Simulation summary

With DFT (r2SCAN), we obtain for Tl2AgAl3Si3O12 in Cc a calculated smallest direct gap of 3.65 eV. Calculations on tetragonal Y2Ge2O7 with hybrid DFT (HSE06) yield a calculated smallest direct gap of 5.87 eV.